melt-quenched amorphous InGaZnO4 (quench rate 270 K/ps), In atom (neighbours O at 2.02, 2.09, 2.13, 2.24, 2.30 and 2.46 Å; nearest metal Ga at 2.98 Å; 3.12 Å from the defect) at interstitial H (charge 0; as H on metal; nearest metals Zn at 1.8 Å, Ga at 2.0 Å, Zn at 2.7 Å, In at 3.1 Å and Ga at 3.1 Å) / DFT (r2SCAN) (remark: a learned potential made the glass; the structure isn't a minimum in HSE06; this form is never the stable one in HSE06) / s-projected atomic spin population (PAW sphere): -0.001 electrons / l = 1 projected spin population in the atom's PAW augmentation sphere: -0.001 electrons / d contribution to the atomic spin moment inside the PAW sphere: 0.000 electrons
amorphous HfO2 with 6.7 OH per nm², reaction [C5H13O2Si]* + Ru(tmm)(CO)3 → [C5H13O2Si]Ru(tmm)(CO)2* + CO (Ru(tmm)(CO)3 = tricarbonyl(trimethylenemethane)ruthenium) at a full inhibitor layer of trimethoxy(propyl)silane (bound by Si(nPr)(OMe)3 + H* → SiC5H13O2* + CH4O; 2.5 per nm²), less one molecule per cell,, 1.19 nm² cell / rev-vdW-DF2//r2SCAN+rVV10 (remark: not checked against measurements; an unconfirmed saddle; one patch of a glass that a learned potential made) / apparent activation energy relative to the separated reactants: 1.30 eV / barrier height measured from the adsorbed state: 1.91 eV
the gas-phase dissociative ionization e⁻ + SnFBr3 → SnBr3 + F⁺ + 2 e⁻ / PBE0-D3(BJ)//ωB97X-D3(BJ) (remark: not checked against measurements) / minimum energy thermochemically required for the reaction at 0 K: 21.78 eV
gaseous ZrF4(OMe2), name: (dimethyl ether)tetrafluorozirconium / B2GP-PLYP-D3(BJ)//ωB97X-D3(BJ) (remark: not checked against measurements; the ion is at best metastable; a dipole-bound anion wouldn't show in this basis) / adiabatic electron affinity (EA_a): -0.14 eV
clean W(110), reaction [S]* + Ru(EtCp)2 → EtCp* + [S]Ru(EtCp)* (Ru(EtCp)2 = bis(ethylcyclopentadienyl)ruthenium) at a full inhibitor layer of butanethiol (bound by BuSH → C4H9* + S* + ½ H2; 2.7 per nm²), 1.48 nm² supercell, gas pressure 10 Pa / transition-state theory on optB88-vdW//r2SCAN+rVV10 (remark: not checked against measurements; an unconfirmed saddle; with estimated vibrations) / log10 of the rate constant from the adsorbed state in s⁻¹ at 250 °C: -12.3
zinc-blende GaAs in F-43m, Zr on Ga's site next to a vacancy of Ga, in the lowest form on its migration path / DFT (r2SCAN) (remark: a rival form or path lies close; this method missed its lab check) / lowest principal elastic dipole moment at charge -2 and EF = Ev (positive sign: defect expands the lattice): -7.0 eV / elastic dipole P_mid (intermediate eigenvalue, positive for outward expansion of the crystal), charge -2, EF = VBM: -3.4 eV / highest principal component of the elastic dipole tensor, P_max (charge state -2, Fermi level at the valence band maximum, positive for expansion of the host): -1.4 eV
amorphous Al2O3 surface at a coverage of 7.2 F atoms per nm², C atom (bonded to 3 H and Si; one of 3 alike) of intact adsorbed SiMe3(NMe2), surface coverage 0.90 nm⁻² / PBEsol ΔSCF on r2SCAN+rVV10 geometries (remark: its lab check passed, but had no case like this; one small patch, and a learned potential made the glass; the surface is metastable, as it has a lower form; a bond of the surface opens) / C 1s binding energy (referenced to the vacuum level of the adsorbate-free surface, calibrated to one measured line): 290.65 eV
gaseous RhI, name: rhodium monoiodide / ωB97M-V//ωB97X-D3(BJ) (remark: a ground state's spin is unsure) / E(cation, optimized) − E(cation, neutral geometry): 0.01 eV
a shorted capacitor of polar (Pca21) Hf0.5Zr0.5O2 (111) between N-ended MoN(0001) electrodes, 6 cation planes thick, ordered alloy, NiAs-type MoN strained to fit the film, abrupt single-domain model, polarization counted from cubic fluorite, at the interface that the polarization points away from / r2SCAN+rVV10 (remark: not checked against measurements; the electrode is strained by up to 5.4%; an electrode reconstructed) / d_int (last cation plane of the film to first plane of the electrode): 2.48 Å / buckling of the interfacial electrode plane: 0.15 Å / areal Bader charge density of the nearer half of the electrode: -1.84 e/nm² / mean Bader charge q_Bader of the film's outermost O: -1.05 e / signed distance from the film's outermost cation plane to its outermost oxygen atom (outward positive): 1.17 Å
amorphous Si3N4 film surface with NH2 and NH site densities of 4.3 and 4.3 nm⁻², respectively, reaction N-H* + HfCl4 → N-HfCl3* + HCl at a full inhibitor layer of trichloro(propyl)silane (bound by Si(nPr)Cl3 + H* → SiC3H7Cl2* + HCl; 2.6 per nm²), less one molecule per cell,, cell footprint 1.16 nm² / HSE06-D3(BJ)//r2SCAN+rVV10 (remark: not checked against measurements; an unconfirmed saddle; its edge-sharing tetrahedra may be unusually reactive; one patch of a glass that a learned potential made; the slab has a lower form) / apparent activation energy relative to the separated reactants: 0.85 eV / barrier height measured from the adsorbed state: 1.50 eV / ETS(inhibited) − ETS(uninhibited), each at its best site: 2.35 eV
amorphous Ga-Zn mixed oxide with a molar Ga-to-Zn ratio of 1:1, O atom (neighbours Ga at 1.91 Å (which has 4 O), Ga at 1.93 Å (4 O), Zn at 2.07 Å (4 O), Zn at 2.24 Å (4 O); 2.84 Å from the defect) at an O vacancy (charge +1; the missing O was bonded to 1 Ga and 3 Zn; nearest metals Zn at 1.6 Å, Zn at 1.7 Å, Zn at 2.4 Å, Ga at 3.1 Å and Ga at 3.3 Å) / LAK on r2SCAN geometries (remark: not checked against measurements; a learned potential made the glass; this form is never the stable one in HSE06) / A_iso(¹⁷O): -35.1 MHz / ¹⁷O HFC tensor principal value of least magnitude: -28.8 MHz / intermediate-magnitude ¹⁷O A-tensor principal component: -29.1 MHz / largest-magnitude principal value of the ¹⁷O hyperfine tensor: -47.2 MHz
reaction CNH* → NH* + C* on Mo/Si-terminated tetragonal MoSi2(110) / harmonic transition-state theory on optB88-vdW//rev-vdW-DF2 (remark: the same calculation in rev-vdW-DF2 missed its lab check on barriers) / log10 kf(200 °C) in s⁻¹: 1.4 / log10 kf(300 °C) in s⁻¹: 3.5 / log10 kf(400 °C) in s⁻¹: 5.0 / log10 kb (s⁻¹ per site, unit coverages) at 300 °C: -6.7